First-principles data

* near-interface Si dangling bond backed by three Si, Si$_2$N$_2$O on Si(001), 1.0 Å into the Si from interface 2, total charge +1, reaction: Si-H → bare Si + H in a nearby bond: DFT (r2SCAN) (remark: one path at one site in one model; the products have a lower arrangement; the same calculation in HSE06 missed its lab check) reverse activation energy 0.39 eV
* monoclinic (P21/c) HfO2 with Bi on 6.25% of the cation sites and compensating vacancies on 1.56% of the O sites, stress-free, one quasi-random Hf30Bi2O63 cell: DFT (PBEsol) (remark: not checked against measurements) short lattice constant of the pseudocubic cell 5.113 angstrom, intermediate pseudocubic lattice constant 5.213 angstrom, length of the longest pseudocubic cell edge 5.287 angstrom
* Ca-doped rock-salt MgO (4 Ca replacing Mg in 16 formula units), monodomain at 0 K and constant strain, one unstressed quasi-random configuration, SG P1, pseudocubic lattice parameters a ≤ b ≤ c: r2SCAN+rVV10 with PBEsol's Born charges and ε∞ (remark: this method missed its lab check; r2SCAN+rVV10 misses the rise in permittivity seen in real (Be,Mg)O films) static relative permittivity ε$_r$ (lowest principal value) 12.9, intermediate principal value of the static permittivity tensor 14.4, largest eigenvalue of the static dielectric tensor 15.7
* Ti2AlN [P63/mmc], neutral Al vacancy, removed Al referred to the pure element: r2SCAN+rVV10 on rescaled r2SCAN geometries (remark: not checked against measurements) defect formation energy 3.41 eV
* the first intermediate in the aqueous cleavage of the Si-N bond of Si(NH2)3-NH2 (a cluster model of silicon nitride) by water (helped by HF), 3 further explicit waters, etchant at 1 mol/L, associative path; at this point: adduct: B3LYP-D4/C-PCM Si–N distance to the leaving group 1.730 angstrom, internuclear separation R(Si–O) of the new bond 1.857 angstrom, ∠(new bond, bond to LG) 89 degrees
* dipolar dissociation (DD) channel e⁻ + ZrCl$_3$ → Cl⁻ + [ZrCl$_2$]⁺ + e⁻ (gas phase): CCSD(T)//ωB97X-D3(BJ) (remark: not checked against measurements) thermochemical threshold E$_{th}$(0 K) 9.02 eV
* hydroxylated monoclinic ZrO2(-111), with 4.5 bridging OH per nm², reaction O-H* + TiCl4 → O-TiCl3* + HCl (first ligand exchange), 1.33 nm² cell: rev-vdW-DF2//r2SCAN+rVV10 (remark: not checked against measurements) adsorption energy before reaction (negative if bound) -2.38 eV, reaction energy ΔE, separated reactants → separated products -1.63 eV, reaction energy to the adsorbed product state, referenced to the separated reactants, before desorption -2.04 eV, desorption energy of the gaseous product 0.41 eV
* gas-phase dissociative ionization e⁻ + ZnEt(NH2) → Zn(NH2)⁺ + C2H5 + 2 e⁻: ωB97M-V//ωB97X-D3(BJ) (remark: not checked against measurements) thermochemical threshold E$_{th}$(0 K) 10.96 eV
* sinoite (N$_2$OSi$_2$), B interstitial (B$_{\mathrm{i}}$): DFT (r2SCAN) (remark: the spin is unsure; a lower state may be missing) no. of unpaired electrons for defect charge -3 0.0, local magnetic moment on the B atom in charge state +2, within its PAW sphere 0.45 Bohr magnetons, local magnetic moment on the B atom in charge state 0, within its PAW sphere 0.06 Bohr magnetons, local magnetic moment on the B atom in charge state -2, within its PAW sphere 0.22 Bohr magnetons
* Zn at the coincidence interface of Ru(0001) with β-Si3N4(0001), one solute atom per 1.58 nm², matched at 25:3 surface cells, rotated by 30°, Si3N4 strained by 2.6% and 2.6%: RPBE (remark: the same calculation in r2SCAN missed its lab check; an idealized interface, with no sites tried inside the Si3N4) Δ(2γ_int) per solute atom in the Rice-Wang model, solute on the Ru fracture surface (negative = embrittling) -0.30 eV
* protonolysis channel of the gas-phase AlF$_3$ + HN(CH$_3$)$_2$ reaction leading to Al(N(CH$_3$)$_2$)F$_2$ + HF: collision-limit rate theory on PW6B95-D3(BJ)//ωB97X-D3(BJ) (remark: the same calculation in ωB97M-V missed its lab check on rates; no saddle was found, and the real rate may be far lower; the pair may be trapped as a complex) upper-bound log₁₀[k$_∞$(100 °C)/(cm³ molec⁻¹ s⁻¹)] -21.1, upper-bound log₁₀[k$_∞$(200 °C)/(cm³ molec⁻¹ s⁻¹)] -18.7, upper-bound log₁₀[k$_∞$(300 °C)/(cm³ molec⁻¹ s⁻¹)] -17.2, upper-bound log₁₀[k$_∞$(400 °C)/(cm³ molec⁻¹ s⁻¹)] -16.1
* amorphous In-Ga oxide (In:Ga = 1:1), O atom (bonded to 4 In; 3.28 Å from the defect) at an O vacancy (charge 0; the missing O was bonded to 3 In; nearest metals In at 1.8 Å, In at 2.0 Å, In at 2.0 Å, Ga at 3.2 Å and In at 3.6 Å): DFT (r2SCAN) (remark: such values missed their lab check; a learned potential made the glass) C_Q(¹⁷O) 1.64 MHz, asymmetry parameter η of the electric field gradient tensor 0.39
* adsorbate-free W(100), one impact of a neutral 25 eV He atom, normal incidence, impact parameters 1.41 and 1.74 Å to two top-layer W atoms, slab at 0 K, depth measured from the topmost host atom, positive inward: r2SCAN molecular dynamics (remark: one trajectory, not a mean) instantaneous penetration depth of the projectile at 12.4 fs 0.64 angstrom, instantaneous penetration depth of the projectile at 13.4 fs 0.82 angstrom, instantaneous penetration depth of the projectile at 21.9 fs 0.68 angstrom, instantaneous penetration depth of the projectile at 29.8 fs -0.88 angstrom, instantaneous penetration depth of the projectile at 34.1 fs -1.85 angstrom, instantaneous penetration depth of the projectile at 40.3 fs -3.33 angstrom
* interstitial La in phosphosilicate glass, one P to every eight Si, midgap Fermi level: DFT (r2SCAN) (remark: not checked against measurements; the glass is a bond-switching model) energetically favored charge state 1 e
* loss of one H atom from adsorbed Hf(NH$_2$)Br to the Hf/N-terminated HfN(100) surface, leaving Hf(NH)Br* and H*: optB88-vdW//rev-vdW-DF2 (remark: the same calculation in rev-vdW-DF2 missed its lab check; the program warned about an electronic state; the barrier may be too low, as DFT didn't follow the whole path) barrier height from the adsorbed reactant to the transition state 0.82 eV
* organosilicate glass (SiCOH) with CH2 as a quarter of its bridges (modelled as Si32C16O48H32), one NH3 molecule, at one cell's lowest site, centred 2.43 Å from the nearest atom of the undisturbed glass, closest contact H to O 2.31 Å: PBE0-D3(BJ) on r2SCAN+rVV10 geometries (remark: not checked against measurements; the glass is a bond-switching model) dissolution energy (referenced to the free gas, negative if favorable) -0.50 eV